Relaxed structures from a DFT study of the aqueous oxidation of the Ge-Si bond of Ge(SiH3)2(OH)-SiH3 (a cluster model of SiGe) by ClO⁻; 3 further explicit waters

They can include metastable forms and fragments. Learned potentials proposed many of the starting structures.

The reactants' complex (1 Cl, 1 Ge, 16 H, 5 O and 3 Si atoms, charge -1, singlet), relaxed in B3LYP-D4 in a continuum of water:
26
pbc="F F F"
O -1.368 0.268 0.515
Ge -0.486 0.737 -1.029
Si -2.238 0.786 -2.663
Si 1.134 -0.986 -1.496
Si 0.489 2.904 -0.679
O 0.454 -0.217 2.351
Cl 0.05 0.48 3.849
O -1.939 -2.456 0.436
O 2.934 0.476 1.682
O 0.075 -2.835 2.377
H -0.699 0.129 1.255
H -3.253 1.813 -2.312
H -2.9 -0.542 -2.733
H -1.664 1.111 -3.995
H 0.56 -1.994 -2.427
H 2.342 -0.396 -2.129
H 1.525 -1.667 -0.237
H 1.144 3.365 -1.931
H -0.567 3.878 -0.3
H 1.505 2.863 0.405
H -1.84 -1.476 0.406
H -1.252 -2.719 1.088
H 2.855 1.315 1.206
H 1.996 0.24 1.934
H 0.884 -3.228 2.017
H 0.26 -1.848 2.408

The products' complex (1 Cl, 1 Ge, 16 H, 5 O and 3 Si atoms, charge -1, singlet), relaxed in B3LYP-D4 in a continuum of water:
26
pbc="F F F"
O -1.011 0.009 1.347
Ge 0.514 -0.826 0.835
Si 0.045 -2.961 -0.167
Si 2.01 -0.545 2.699
Si 2.176 1.469 -0.671
O 1.136 0.193 -0.565
Cl -2.783 2.167 -2.035
O -3.122 -0.427 -0.316
O -0.538 0.054 -2.832
O -1.119 2.729 0.647
H -1.78 -0.2 0.754
H 1.267 -3.431 -0.865
H -0.331 -3.921 0.899
H -1.071 -2.809 -1.132
H 3.409 -0.608 2.209
H 1.763 -1.643 3.665
H 1.75 0.766 3.343
H 2.449 2.019 0.682
H 1.576 2.52 -1.527
H 3.458 1.028 -1.275
H -2.915 -1.166 -0.909
H -3.075 0.374 -0.893
H -1.228 0.72 -2.623
H 0.045 0.062 -2.045
H -1.012 1.807 0.966
H -1.612 2.622 -0.195

An intermediate (1 Cl, 1 Ge, 16 H, 5 O and 3 Si atoms, charge -1, singlet), relaxed in B3LYP-D4 in a continuum of water:
26
pbc="F F F"
O -0.982 -1.217 -0.462
Ge 0.076 0.268 -0.869
Si 0.977 -0.286 -3.032
Si -1.562 2.008 -1.11
Si 1.907 1.033 0.527
O 1.364 -0.339 1.745
Cl 2.323 -0.511 3.193
O 0.848 -2.862 0.857
O -3.005 -0.817 1.244
O -1.102 0.385 2.925
H -0.416 -1.925 -0.079
H 1.885 -1.461 -2.923
H -0.116 -0.643 -3.978
H 1.747 0.841 -3.621
H -2.674 1.566 -1.993
H -2.137 2.389 0.207
H -0.935 3.212 -1.715
H 2.077 2.055 -0.633
H 3.271 0.44 0.406
H 1.76 2.06 1.601
H 1.139 -1.981 1.201
H 1.569 -3.156 0.28
H -2.295 -0.98 0.564
H -3.626 -0.205 0.823
H -1.818 0.006 2.37
H -0.274 0.12 2.471
